Calculations on a ZnCN2(110) slab (space group I-42d) (15.5 Å thick film) with r2SCAN+D3(BJ) yield an electron affinity (EA) of 2.86 eV.
With optB88-vdW, we obtain for Ga on the Pt site (GaPt) (site 2 of 3) in ZnPt4Ca2Si3 (space group P-4m2) (1 out of 16) (remark: doubtful: it includes the strain energy of another functional's geometry) a ΔE_sub of 1.17 eV.